formula, symmetry, method, remark, result
Zn₂CdMgO₄, Cmmm, LDA (VWN), doubtful, hole effective mass (harmonic mean over directions) 0.835 m₀
TlMgSbCl₆, P312, rVV10+SOC, doubtful: it relaxed to a cell whose proportions differ from the given one's by over 8%, hole effective mass (harmonic mean over directions) 1.888 m₀; VRH shear modulus G 6.44 GPa; isotropic Young's modulus in the Voigt–Reuss–Hill (VRH) scheme 17.53 GPa; C11 40.59 GPa; C12 27.54 GPa
InScSb₂S₆, R3m, rVV10, -, hole effective mass (harmonic mean over directions) 0.689 m₀
SnSrS₂, Pmc2₁, DFT-LDA, doubtful: the gap is so narrow that the bands may be inverted, hole effective mass (harmonic mean over directions) 0.093 m₀
Ba₄SbI₅, C2/m, r2SCAN meta-GGA, -, hole effective mass (harmonic mean over directions) 0.798 m₀
Ge2F2IBr, Cc, r2SCAN+rVV10, doubtful, hole effective mass (harmonic mean over directions) 1.411 m₀
K₂RbFrOCl₂, I4mm, SCAN+rVV10, doubtful, hole effective mass (harmonic mean over directions) 1.620 m₀
PbAgCl₃, Pm, DFT (PBEsol), doubtful, hole effective mass (harmonic mean over directions) 1.173 m₀
In₂Au₂TeSe₃, P1, DFT (PBEsol), -, hole effective mass (harmonic mean over directions) 0.399 m₀; VRH shear modulus G 10.24 GPa; isotropic Young's modulus in the Voigt–Reuss–Hill (VRH) scheme 26.78 GPa; frequency of the highest optical mode at Γ in the computed cell 224.1 cm^-1; ΔE_mix vs. P1 AuInTe₂ and P1 AuInSe₂ 4.756 meV/atom; ν_VRH 0.307
AlCs₂Cl₅, I4mm, HSE06 hybrid DFT, doubtful, hole effective mass (harmonic mean over directions) 3.064 m₀
MgGaBi, F-43m, r2SCAN meta-GGA, -, hole effective mass (harmonic mean over directions) 0.076 m₀
SnBi₂PbO₆, R3, DFT (PBEsol), -, hole effective mass (harmonic mean over directions) 1.348 m₀
Al3P2As, Imm2, WC, -, hole effective mass (harmonic mean over directions) 0.341 m₀
In3Ga3S3TeSe2, P31m, rVV10, doubtful: the gap is so narrow that the bands may be inverted, hole effective mass (harmonic mean over directions) 0.270 m₀
WLiRbO₄, I4̄, mTASK, doubtful, hole effective mass (harmonic mean over directions) 5.147 m₀
AlGaMgSe₂STe, P1, DFT (PBEsol), doubtful, hole effective mass (harmonic mean over directions) 0.462 m₀